DFT results

Task: estimate the r2SCAN+rVV10 result for polar orthorhombic (Pca21) ZrO2 with Sc on 6.25% of the cation sites and compensating vacancies on 1.56% of the O sites (biaxially strained (+3%) (001) film, single Zr30Sc2O63 SQS, coherent polarization reversal, O-crossing path through Pbcm (cation planes traversed)) (remark: not checked against measurements).
Answer: polarisation switching barrier 145.0 meV per formula unit, reaction energy of polarization switching, E_final − E_initial, without dopant rearrangement 2.1 meV per formula unit and switched charge density along c divided by two (Ps) 72.0 μC cm⁻²